At the DD-PBE0 on HSE06 geometries level, the point defect Mo_i in wurtzite GaN (charge +1, spin 1/2, about C3v symmetry, nucleus: Ga with 4 N at 1.92 to 2.00 Å and 1 Mo at 2.69 Å, 2.69 Å from the atom with the most spin, mean of 3 alike) (remark: the isotropic part lacks core polarization) shows an isotropic ⁶⁹Ga hyperfine coupling a of 0.73 MHz and an axial ⁶⁹Ga hyperfine coupling b (A∥ = a + 2b) of -0.72 MHz.